Calculated properties

r²SCAN on r²SCAN+rVV10 geometries run on borophosphosilicate glass (Si28B6P4O75, B:P:Si = 3:2:14), reaction P=O + HCl → P(Cl)-OH of one molecule with one P=O bond, at one 1.45 Å bond picked as typical, with the attacked P bonded to O at 1.45, O at 1.57, O at 1.57 and O at 1.58 Å, and the double bond's O to 1 P (remark: barely checked against measurements; the glass is a bond-switching model; probably about 0.2 eV too low, to judge by coupled cluster on molecules) finished: saddle-point energy (isolated molecule + pristine glass taken as zero) = 1.18 eV, activation energy relative to the molecule's lowest-energy state next to the bond = 1.51 eV
PBE0-D3(BJ) on r²SCAN+rVV10 geometries run on amorphous SiO2 network averaging 1/6 OH group per Si atom (model stoichiometry Si36O75H6), reaction Si-O + CH3OH → Si-OCH3 + H-O of one molecule with one Si-O bond, at one 1.61 Å bond picked as typical, with the attacked Si bonded to 4 O, and the leaving O to 2 Si at an angle of 156° to the bond (remark: barely checked against measurements; the glass is a bond-switching model; probably about 0.2 eV too low, to judge by coupled cluster on molecules) finished: saddle-point energy (isolated molecule + pristine glass taken as zero) = 1.64 eV, activation energy relative to the molecule's lowest-energy state next to the bond = 2.05 eV
r²SCAN+rVV10 run on a-HfSiO4, reaction Si-O + H2S → Si-SH + H-O of one molecule with one Si-O bond, at one 1.61 Å bond picked for a low transition state and for a low product, with the attacked Si bonded to 4 O, and the leaving O to 1 Si and 1 Hf at an angle of 137° to the bond (remark: barely checked against measurements; a learned potential made the glass; other bonds change too; probably about 0.2 eV too low, to judge by coupled cluster on molecules; the search is unsure in glasses with a metal; the highest of 2 saddles; the attacked bond doesn't fully break; a higher saddle may lie on the way) finished: saddle-point energy (isolated molecule + pristine glass taken as zero) = 0.08 eV
r²SCAN on r²SCAN+rVV10 geometries run on normal-density amorphous SiO2 generated by bond switching, reaction Si-O + H2 → Si-H + H-O of one molecule with one Si-O bond, at one 1.62 Å bond picked as typical, with the attacked Si bonded to 4 O, and the leaving O to 2 Si at an angle of 127° to the bond (remark: barely checked against measurements; the glass is a bond-switching model; probably about 0.2 eV too low, to judge by coupled cluster on molecules) finished: saddle-point energy (isolated molecule + pristine glass taken as zero) = 2.76 eV, activation energy relative to the molecule's lowest-energy state next to the bond = 2.68 eV
rev-vdW-DF2 on r²SCAN+rVV10 geometries run on organosilicate glass (SiCOH) in porous form (methyl:Si = 2:3, cell formula Si27C18O45H54), reaction Si-O + CH3OH → Si-OCH3 + H-O of one molecule with one Si-O bond, at one 1.62 Å bond picked as typical, with the attacked Si bonded to 3 O and 1 C, and the leaving O to 2 Si at an angle of 139° to the bond (remark: barely checked against measurements; the glass is a bond-switching model; probably about 0.2 eV too low, to judge by coupled cluster on molecules) finished: saddle-point energy (isolated molecule + pristine glass taken as zero) = 1.47 eV, activation energy relative to the molecule's lowest-energy state next to the bond = 1.86 eV
rev-vdW-DF2//r²SCAN+rVV10 run on amorphous Si2N2O with surface concentrations [NH2] = 1.7 nm⁻², [OH] = 3.4 nm⁻² and [NH] = 3.4 nm⁻², etch step (*NH)2(*O)SiF + HCl(g) → (*NH)(*O)SiClF + *NH2 (HCl breaking the Si-N back bond), at the Si that starts bonded to F at 1.59, O at 1.64, N at 1.69 and N at 1.71 Å, whose 1.71 Å bond breaks, 1.18 nm² cell (remark: r2SCAN+rVV10 missed its lab check on barriers; a higher saddle may lie on the way; its edge-sharing tetrahedra may be unusually reactive; one patch of a glass that a learned potential made; one site of one small amorphous model; the saddle covers only a later part of the step; the surface is metastable, as it has a lower form) finished: transition-state energy relative to the separated reactants = 0.12 eV
PBE0-D3(BJ) on r²SCAN+rVV10 geometries run on a-Hf2Si2O5N2, reaction Si-O + H2 → Si-H + H-O of one molecule with one Si-O bond, at one 1.63 Å bond picked for a low product, with the attacked Si bonded to 1 O and 3 N, and the leaving O to 1 Si and 2 Hf at angles of 123° and 126° to the bond (remark: barely checked against measurements; a learned potential made the glass; probably about 0.2 eV too low, to judge by coupled cluster on molecules; the search is unsure in glasses with a metal; the highest of 2 saddles; a higher saddle may lie on the way) finished: saddle-point energy (isolated molecule + pristine glass taken as zero) = 3.31 eV, activation energy relative to the molecule's lowest-energy state next to the bond = 3.57 eV
r²SCAN on r²SCAN+rVV10 geometries run on a-ZnSnO3, reaction Zn-O + H2 → Zn-H + H-O of one molecule with one Zn-O bond, at one 2.06 Å bond picked as typical, with the attacked Zn bonded to 5 O, and the leaving O to 2 Sn and 2 Zn at angles of 104°, 109° and 110° to the bond (remark: barely checked against measurements; a learned potential made the glass; probably about 0.2 eV too low, to judge by coupled cluster on molecules; the search is unsure in glasses with a metal; reducing the cations instead may be far more favourable; the attacked bond doesn't fully break; a higher saddle may lie on the way) finished: saddle-point energy (isolated molecule + pristine glass taken as zero) = 1.75 eV, activation energy relative to the molecule's lowest-energy state next to the bond = 0.84 eV